Calculated properties

According to r2SCAN+rVV10, GeH₄ on bare wurtzite-structured ZnO(101̄0) (coverage 0.75 per nm², reacted: split into GeH3 (on O) and H (on Zn), 1 Ge-H bond opened) (remark: not checked against measurements; other products may be lower) has an energy of reactive adsorption from the gas phase, negative for exothermic adsorption of -0.98 eV.
At the r2SCAN+rVV10 level, atomic N adsorbed on α-cristobalite SiO2(101) with 4.9 Si-H per nm² (coverage 0.61 per nm², reacted: NH (with H from the surface, on Si)) (remark: not checked against measurements; other products may be lower) shows an energy of reactive adsorption from the gas phase, negative for exothermic adsorption of -3.71 eV.
At the r2SCAN+rVV10 level, Zr(NEtMe)4 adsorbed on fluorinated rutile SnO2(110), with 4.7 terminal F and 4.7 bridging F per nm² (coverage 0.58 per nm², reacted: its Zr on 2 F, rearranged, and in the adsorbate 1 N-N bond formed) (remark: not checked against measurements; electrons probably enter the slab's conduction band, so it's sensitive to the cell and method; depends on the slab's thickness; other products may be lower) shows an energy of reactive adsorption from the gas phase, negative for exothermic adsorption of -3.61 eV.
At the r2SCAN+rVV10 level, NF₃ adsorbed on the bare (111) facet of Ni (coverage 1.20 per nm², reacted: split into NF (on Ni) and 2 × F (on Ni), 2 F-N bonds opened) (remark: this method missed its lab check; other products may be lower) shows an energy of reactive adsorption from the gas phase, negative for exothermic adsorption of -6.18 eV.